Calculated properties

We ran r2SCAN meta-GGA on TlYSe2 (thallium yttrium selenide) (space group I4/mcm) and found that its conduction-band effective mass is 0.38 m_e. When ordered In0.5Ga0.5N (space group P3m1) (+2.4% (0001) biaxial strain) is calculated with DFT (PBE), the conduction-band effective mass is 0.05 m_e.